1. Hf2GeN (space group P63/mmc), (11-20) surface, 8.0 Å film: BEEF-vdW DOS near E_F (about ±0.2 eV) 0.466 states/eV per atom
2. CsRbLiDyBr₆ (space group #47): HSE06 maximum local spin moment 4.979 Bohr magnetons